formula	system	method	remark	result
interstitially incorporated Ti in amorphous HfO2	charge state +1, averaged over the lowest-energy site in each cell	r2SCAN	this method missed its lab check; a learned potential made the glass; an electronic state is unsure; charge or spin leaves the guest in some cells	shortest interatomic distance from Ti 1.99 Å
amorphous In-Ga-Zn oxide (In:Ga:Zn = 3:2:1)	O atom (of those within 4 Å) whose 1s level changes most at an O vacancy (charge 0)	HSE06 on r2SCAN geometries	such values missed their lab check; a learned potential made the glass; some sites may ionize in a larger cell; some sites aren't minima in HSE06; some sites include a lasting rearrangement of the glass	mean magnitude of the nuclear quadrupole coupling constant C_Q of ¹⁷O over the 7 sites bonded to 1 In, 1 Ga and 1 Zn 5.05 MHz